First-principles data

| formula | case | functional | remark | result |
|---|---|---|---|---|
| alpha-aluminum oxide | F_{O} defect, total magnetic moment 0 μB for q = +1 and 1 μB for q = 0 | DD-r²SCAN | one charge is never the lowest (negative U); from an extrapolated curve; such values missed their lab check | reorganization energy in charge state 0, from the optimized geometry of charge state +1 2.50 eV; S (q = 0, from the q = +1 geometry) 44 |
| the reaction MoF5* + H* → MoF4* + HF* on Mo/N-terminated β-Mo2N(001) | - | optB88-vdW//rev-vdW-DF2 | this method puts whole depositions too far uphill | energy of reaction with all species adsorbed separately 1.09 eV |
| wet-etch step in which F⁻ cleaves the Si-O bond of Si(CH2NH2)(OH)2-OSiH3, a cluster representing a low-κ film or a silane monolayer, in aqueous solution | associative attack at 1 molar etchant, with 3 more water molecules included explicitly | ωB97M-V/C-PCM//B3LYP-D4 | this method missed its lab check; the change with temperature is unreliable | log10 of the per-bond transition state theory rate in s⁻¹ at 80 °C in 1 M etchant 3.0 |
| the reaction Si2Cl6* → SiCl2SiCl3* + Cl* on Si-terminated CoSi2(111) precovered with 8.1 Cl per nm² | 1.12 nm² cell | harmonic transition-state theory on rev-vdW-DF2 | this method missed its lab check on clean surfaces' barriers; the saddle has no imaginary mode on a rigid slab; the surface itself rearranges; the layer rearranges into a higher form than its reference, and a lower one may exist; the saddle is mainly another motion than the bond's breaking; may be too fast, as any rise to the separated fragments isn't counted | log10 γ (reaction probability per gas-phase collision with the surface, no blocking by the layer, 300 °C) -35.5 |